First-principles data

Within transition-state theory with Eckart tunneling on ωB97M-V//ωB97X-D3(BJ), the gas-phase protolysis Sn(CH3)4 + HBr → Sn(CH3)3Br + CH4 (remark: this method missed its lab check on rates) is found to have a log10 k at 100 °C (high-pressure limit, k in cm³ molecule⁻¹ s⁻¹) of -23.7, a log10 k at 200 °C (high-pressure limit, k in cm³ molecule⁻¹ s⁻¹) of -21.4, a log10 k at 300 °C (high-pressure limit, k in cm³ molecule⁻¹ s⁻¹) of -19.9 and a log10 k at 400 °C (high-pressure limit, k in cm³ molecule⁻¹ s⁻¹) of -18.8. gas-phase abstraction from Sn(CH3)4 by CH3 to form Sn(CH2)(CH3)3 and CH4 was studied in transition-state theory with Eckart tunneling on PW6B95-D3(BJ)//ωB97X-D3(BJ), where its log10 k at 100 °C (high-pressure limit, k in cm³ molecule⁻¹ s⁻¹) equals -17.0, its log10 k at 200 °C (high-pressure limit, k in cm³ molecule⁻¹ s⁻¹) equals -16.1, its log10 k at 300 °C (high-pressure limit, k in cm³ molecule⁻¹ s⁻¹) equals -15.4 and its log10 k at 400 °C (high-pressure limit, k in cm³ molecule⁻¹ s⁻¹) equals -14.8. the gas-phase protolysis WOF4 + CH3CH(CH3)OH → WO(CH3CH(CH3)O)F3 + HF was studied in transition-state theory with Eckart tunneling on PW6B95-D3(BJ)//ωB97X-D3(BJ) (remark: the same calculation in ωB97M-V missed its lab check on rates; overstated, as the saddle lies below the reactants), where its log10 k at 100 °C (high-pressure limit, k in cm³ molecule⁻¹ s⁻¹) equals -14.8, its log10 k at 200 °C (high-pressure limit, k in cm³ molecule⁻¹ s⁻¹) equals -14.9, its log10 k at 300 °C (high-pressure limit, k in cm³ molecule⁻¹ s⁻¹) equals -14.9 and its log10 k at 400 °C (high-pressure limit, k in cm³ molecule⁻¹ s⁻¹) equals -14.9. Sn(N(CH3)2)4 + Si2H6 → SnH(N(CH3)2)3 + CH3N(CH3)SiH2SiH3 (gas phase) was studied in transition-state theory with Eckart tunneling on r2SCAN-D4//ωB97X-D3(BJ) (remark: not checked against measurements), where its log10 k at 100 °C (high-pressure limit, k in cm³ molecule⁻¹ s⁻¹) equals -19.1, its log10 k at 200 °C (high-pressure limit, k in cm³ molecule⁻¹ s⁻¹) equals -18.3, its log10 k at 300 °C (high-pressure limit, k in cm³ molecule⁻¹ s⁻¹) equals -17.7 and its log10 k at 400 °C (high-pressure limit, k in cm³ molecule⁻¹ s⁻¹) equals -17.2. Within transition-state theory with Eckart tunneling on PW6B95-D3(BJ)//ωB97X-D3(BJ), the gas-phase protolysis Ni(CH2CHCH2)Cp + HBr → NiCpBr + CH3CHCH2 (remark: the same calculation in ωB97M-V missed its lab check on rates; needs a change of spin, so may be far slower; another path, which needs no crossing of spins, may set the rate) is found to have a log10 of the HPL rate coefficient (cm³ molecule⁻¹ s⁻¹) on the triplet PES at 100 °C of -20.4, a log10 of the HPL rate coefficient (cm³ molecule⁻¹ s⁻¹) on the triplet PES at 200 °C of -18.5, a log10 of the HPL rate coefficient (cm³ molecule⁻¹ s⁻¹) on the triplet PES at 300 °C of -17.3 and a log10 of the HPL rate coefficient (cm³ molecule⁻¹ s⁻¹) on the triplet PES at 400 °C of -16.4. the gas-phase protolysis AlH(CH3)(NH2) + NH3 → AlH(NH2)2 + CH4 was studied in transition-state theory with Eckart tunneling on r2SCAN-D4//ωB97X-D3(BJ) (remark: the same calculation in ωB97M-V missed its lab check on rates), where its log10 k at 100 °C (high-pressure limit, k in cm³ molecule⁻¹ s⁻¹) equals -15.8, its log10 k at 200 °C (high-pressure limit, k in cm³ molecule⁻¹ s⁻¹) equals -15.3, its log10 k at 300 °C (high-pressure limit, k in cm³ molecule⁻¹ s⁻¹) equals -14.9 and its log10 k at 400 °C (high-pressure limit, k in cm³ molecule⁻¹ s⁻¹) equals -14.5. the gas-phase protolysis TaBr5 + CH3CH2OH → Ta(CH3CH2O)Br4 + HBr was studied in transition-state theory with Eckart tunneling on PW6B95-D3(BJ)//ωB97X-D3(BJ) (remark: the same calculation in ωB97M-V missed its lab check on rates; overstated, as the saddle lies below the reactants), where its log10 k at 100 °C (high-pressure limit, k in cm³ molecule⁻¹ s⁻¹) equals -13.8, its log10 k at 200 °C (high-pressure limit, k in cm³ molecule⁻¹ s⁻¹) equals -14.0, its log10 k at 300 °C (high-pressure limit, k in cm³ molecule⁻¹ s⁻¹) equals -14.1 and its log10 k at 400 °C (high-pressure limit, k in cm³ molecule⁻¹ s⁻¹) equals -14.2. the gas-phase conversion of GeH2F2 to GeHF3 via protonolysis by HF with release of H2 was studied in transition-state theory with Eckart tunneling on ωB97M-V//ωB97X-D3(BJ) (remark: this method missed its lab check on rates), where its log10 k at 100 °C (high-pressure limit, k in cm³ molecule⁻¹ s⁻¹) equals -31.4, its log10 k at 200 °C (high-pressure limit, k in cm³ molecule⁻¹ s⁻¹) equals -27.5, its log10 k at 300 °C (high-pressure limit, k in cm³ molecule⁻¹ s⁻¹) equals -24.8 and its log10 k at 400 °C (high-pressure limit, k in cm³ molecule⁻¹ s⁻¹) equals -23.0. the gas-phase conversion of SiH2Cl2 to SiHBrCl2 via protonolysis by HBr with release of H2 was studied in transition-state theory with Eckart tunneling on r2SCAN-D4//ωB97X-D3(BJ) (remark: the same calculation in ωB97M-V missed its lab check on rates), where its log10 k at 100 °C (high-pressure limit, k in cm³ molecule⁻¹ s⁻¹) equals -31.0, its log10 k at 200 °C (high-pressure limit, k in cm³ molecule⁻¹ s⁻¹) equals -27.2, its log10 k at 300 °C (high-pressure limit, k in cm³ molecule⁻¹ s⁻¹) equals -24.6 and its log10 k at 400 °C (high-pressure limit, k in cm³ molecule⁻¹ s⁻¹) equals -22.8. the gas-phase oxidative addition of SiH2Cl2 to Pt(CH3)2(CO) to form Pt(SiH2Cl)(CH3)2Cl(CO) was studied in transition-state theory with Eckart tunneling on CCSD(T)//ωB97X-D3(BJ) (remark: the same calculation in ωB97M-V missed its lab check on rates; overstated, as the saddle lies below the reactants; may be far slower at low pressure; its basis overbinds saddles with such heavy atoms, so the barrier is probably too low), where its log10 k at 100 °C (high-pressure limit, k in cm³ molecule⁻¹ s⁻¹) equals -13.5, its log10 k at 200 °C (high-pressure limit, k in cm³ molecule⁻¹ s⁻¹) equals -13.9, its log10 k at 300 °C (high-pressure limit, k in cm³ molecule⁻¹ s⁻¹) equals -14.2 and its log10 k at 400 °C (high-pressure limit, k in cm³ molecule⁻¹ s⁻¹) equals -14.3. the gas-phase reaction of Rh(hfac)(CO)2 with HCl to give RhH(hfac)Cl(CO)2 (hfac: hexafluoroacetylacetonate) was studied in transition-state theory with Eckart tunneling on PW6B95-D3(BJ)//ωB97X-D3(BJ) (remark: the same calculation in ωB97M-V missed its lab check on rates; may be far slower at low pressure), where its log10 k at 100 °C (high-pressure limit, k in cm³ molecule⁻¹ s⁻¹) equals -26.7, its log10 k at 200 °C (high-pressure limit, k in cm³ molecule⁻¹ s⁻¹) equals -23.8, its log10 k at 300 °C (high-pressure limit, k in cm³ molecule⁻¹ s⁻¹) equals -21.9 and its log10 k at 400 °C (high-pressure limit, k in cm³ molecule⁻¹ s⁻¹) equals -20.6. Within transition-state theory with Eckart tunneling on CCSD(T)//ωB97X-D3(BJ), the gas-phase conversion of AlCl3 to AlBrCl2 via protonolysis by HBr with release of HCl (remark: the same calculation in ωB97M-V missed its lab check on rates; overstated, as the saddle lies below the reactants; its basis overbinds saddles with such heavy atoms, so the barrier is probably too low) is found to have a log10 k at 100 °C (high-pressure limit, k in cm³ molecule⁻¹ s⁻¹) of -12.6, a log10 k at 200 °C (high-pressure limit, k in cm³ molecule⁻¹ s⁻¹) of -12.7, a log10 k at 300 °C (high-pressure limit, k in cm³ molecule⁻¹ s⁻¹) of -12.7 and a log10 k at 400 °C (high-pressure limit, k in cm³ molecule⁻¹ s⁻¹) of -12.7. Within transition-state theory with Eckart tunneling on ωB97M-V//ωB97X-D3(BJ), the gas-phase abstraction Ru(dmbd)(CO)3 + O → Ru(CH3C(CH2)C(CH2)CH2)(CO)3 + OH (dmbd: 2,3-dimethylbutadiene) (remark: not checked against measurements; in ωB97M-V at 300 °C it's limited by collisions, so only an upper bound; overstated, as the saddle lies below the reactants; the pair may be trapped as a complex) is found to have a log10 k at 100 °C (high-pressure limit, k in cm³ molecule⁻¹ s⁻¹) of -9.2, a log10 k at 200 °C (high-pressure limit, k in cm³ molecule⁻¹ s⁻¹) of -9.2, a log10 k at 300 °C (high-pressure limit, k in cm³ molecule⁻¹ s⁻¹) of -9.2 and a log10 k at 400 °C (high-pressure limit, k in cm³ molecule⁻¹ s⁻¹) of -9.1. Within transition-state theory with Eckart tunneling on ωB97M-V//ωB97X-D3(BJ), the gas-phase conversion of Ti(OH)2F2 to Ti(OH)3F via protonolysis by H2O with release of HF (remark: this method missed its lab check on rates) is found to have a log10 k at 100 °C (high-pressure limit, k in cm³ molecule⁻¹ s⁻¹) of -19.5, a log10 k at 200 °C (high-pressure limit, k in cm³ molecule⁻¹ s⁻¹) of -18.4, a log10 k at 300 °C (high-pressure limit, k in cm³ molecule⁻¹ s⁻¹) of -17.7 and a log10 k at 400 °C (high-pressure limit, k in cm³ molecule⁻¹ s⁻¹) of -17.1. the gas-phase protolysis ZrCl4 + CH3C(O)OH → Zr(CH3C(O)O)Cl3 + HCl was studied in transition-state theory with Eckart tunneling on ωB97M-V//ωB97X-D3(BJ) (remark: this method missed its lab check on rates), where its log10 k at 100 °C (high-pressure limit, k in cm³ molecule⁻¹ s⁻¹) equals -14.5, its log10 k at 200 °C (high-pressure limit, k in cm³ molecule⁻¹ s⁻¹) equals -14.4, its log10 k at 300 °C (high-pressure limit, k in cm³ molecule⁻¹ s⁻¹) equals -14.4 and its log10 k at 400 °C (high-pressure limit, k in cm³ molecule⁻¹ s⁻¹) equals -14.3. Within transition-state theory with Eckart tunneling on r2SCAN-D4//ωB97X-D3(BJ), the gas-phase protolysis Nb((CH3)3CN)(N(CH3)2)3 + H2O2 → Nb((CH3)3CN)(N(CH3)2)2(OOH) + HN(CH3)2 (remark: the same calculation in ωB97M-V missed its lab check on rates; part of the path wasn't followed, so the barrier may be higher; overstated, as the saddle lies below the reactants) is found to have a log10 k at 100 °C (high-pressure limit, k in cm³ molecule⁻¹ s⁻¹) of -9.6, a log10 k at 200 °C (high-pressure limit, k in cm³ molecule⁻¹ s⁻¹) of -10.5, a log10 k at 300 °C (high-pressure limit, k in cm³ molecule⁻¹ s⁻¹) of -11.2 and a log10 k at 400 °C (high-pressure limit, k in cm³ molecule⁻¹ s⁻¹) of -11.7. the gas-phase conversion of MoO2(NH2)Cl to MoO2(NH2)2 via protonolysis by NH3 with release of HCl was studied in transition-state theory with Eckart tunneling on PW6B95-D3(BJ)//ωB97X-D3(BJ) (remark: the same calculation in ωB97M-V missed its lab check on rates), where its log10 k at 100 °C (high-pressure limit, k in cm³ molecule⁻¹ s⁻¹) equals -22.4, its log10 k at 200 °C (high-pressure limit, k in cm³ molecule⁻¹ s⁻¹) equals -20.5, its log10 k at 300 °C (high-pressure limit, k in cm³ molecule⁻¹ s⁻¹) equals -19.2 and its log10 k at 400 °C (high-pressure limit, k in cm³ molecule⁻¹ s⁻¹) equals -18.3. Within transition-state theory with Eckart tunneling on ωB97M-V//ωB97X-D3(BJ), the gas-phase protolysis Pt(CH3)2(cod) + CH3SH → Pt(CH3S)(CH3)(cod) + CH4 (cod: 1,5-cyclooctadiene) (remark: this method missed its lab check on rates) is found to have a log10 k at 100 °C (high-pressure limit, k in cm³ molecule⁻¹ s⁻¹) of -30.0, a log10 k at 200 °C (high-pressure limit, k in cm³ molecule⁻¹ s⁻¹) of -27.0, a log10 k at 300 °C (high-pressure limit, k in cm³ molecule⁻¹ s⁻¹) of -24.9 and a log10 k at 400 °C (high-pressure limit, k in cm³ molecule⁻¹ s⁻¹) of -23.4. Within transition-state theory with Eckart tunneling on r2SCAN-D4//ωB97X-D3(BJ), the gas-phase oxygen transfer Cu(acac) + N2O → CuO(acac) + N2 (acac: acetylacetonate) (remark: the same calculation in ωB97M-V missed its lab check on rates; needs a change of spin, so may be far slower; a path in another spin may be far faster; a far lower saddle may exist) is found to have a log10 of the HPL rate coefficient (cm³ molecule⁻¹ s⁻¹) on the triplet PES at 100 °C of -22.9, a log10 of the HPL rate coefficient (cm³ molecule⁻¹ s⁻¹) on the triplet PES at 200 °C of -20.9, a log10 of the HPL rate coefficient (cm³ molecule⁻¹ s⁻¹) on the triplet PES at 300 °C of -19.5 and a log10 of the HPL rate coefficient (cm³ molecule⁻¹ s⁻¹) on the triplet PES at 400 °C of -18.6. Within transition-state theory with Eckart tunneling on r2SCAN-D4//ωB97X-D3(BJ), the gas-phase abstraction Co(EtCp)2 + H → Co(cyclo[C(CH2CH2)CHCHCHCH])(EtCp) + H2 (remark: not checked against measurements) is found to have a log10 k at 100 °C (high-pressure limit, k in cm³ molecule⁻¹ s⁻¹) of -12.1, a log10 k at 200 °C (high-pressure limit, k in cm³ molecule⁻¹ s⁻¹) of -11.8, a log10 k at 300 °C (high-pressure limit, k in cm³ molecule⁻¹ s⁻¹) of -11.6 and a log10 k at 400 °C (high-pressure limit, k in cm³ molecule⁻¹ s⁻¹) of -11.4. Within transition-state theory with Eckart tunneling on ωB97M-V//ωB97X-D3(BJ), the gas-phase conversion of Si(CH3)(NH2)3 to Si(NH2)4 via protonolysis by NH3 with release of CH4 (remark: this method missed its lab check on rates) is found to have a log10 k at 100 °C (high-pressure limit, k in cm³ molecule⁻¹ s⁻¹) of -39.2, a log10 k at 200 °C (high-pressure limit, k in cm³ molecule⁻¹ s⁻¹) of -34.0, a log10 k at 300 °C (high-pressure limit, k in cm³ molecule⁻¹ s⁻¹) of -30.5 and a log10 k at 400 °C (high-pressure limit, k in cm³ molecule⁻¹ s⁻¹) of -28.1. the gas-phase oxidative addition TaHCp2 + CH3OH → TaH2(CH3O)Cp2 was studied in transition-state theory with Eckart tunneling on r2SCAN-D4//ωB97X-D3(BJ) (remark: the same calculation in ωB97M-V missed its lab check on rates; needs a change of spin, so may be far slower; may be far slower at low pressure; a path in another spin may be far faster; strong spin-orbit coupling is left out), where its decadic logarithm of the infinite-pressure rate coefficient in cm³ s⁻¹ molecule⁻¹ for the singlet route at 100 °C equals -13.7, its decadic logarithm of the infinite-pressure rate coefficient in cm³ s⁻¹ molecule⁻¹ for the singlet route at 200 °C equals -14.0, its decadic logarithm of the infinite-pressure rate coefficient in cm³ s⁻¹ molecule⁻¹ for the singlet route at 300 °C equals -14.1 and its decadic logarithm of the infinite-pressure rate coefficient in cm³ s⁻¹ molecule⁻¹ for the singlet route at 400 °C equals -14.2. Within transition-state theory with Eckart tunneling on PBE0-D3(BJ)//ωB97X-D3(BJ), the gas-phase conversion of HfFI3 to HfF2I2 via protonolysis by HF with release of HI (remark: the same calculation in ωB97M-V missed its lab check on rates) is found to have a log10 k at 100 °C (high-pressure limit, k in cm³ molecule⁻¹ s⁻¹) of -12.9, a log10 k at 200 °C (high-pressure limit, k in cm³ molecule⁻¹ s⁻¹) of -12.8, a log10 k at 300 °C (high-pressure limit, k in cm³ molecule⁻¹ s⁻¹) of -12.7 and a log10 k at 400 °C (high-pressure limit, k in cm³ molecule⁻¹ s⁻¹) of -12.6. the gas-phase abstraction Rh(EtCp)(chd) + Br → Rh(cyclo[CH2CHCHCHCHCH])(EtCp) + HBr (chd: 1,3-cyclohexadiene) was studied in transition-state theory with Eckart tunneling on PBE0-D3(BJ)//ωB97X-D3(BJ) (remark: not checked against measurements; overstated, as the saddle lies below the reactants), where its log10 k at 100 °C (high-pressure limit, k in cm³ molecule⁻¹ s⁻¹) equals -9.6, its log10 k at 200 °C (high-pressure limit, k in cm³ molecule⁻¹ s⁻¹) equals -9.5, its log10 k at 300 °C (high-pressure limit, k in cm³ molecule⁻¹ s⁻¹) equals -9.5 and its log10 k at 400 °C (high-pressure limit, k in cm³ molecule⁻¹ s⁻¹) equals -9.6.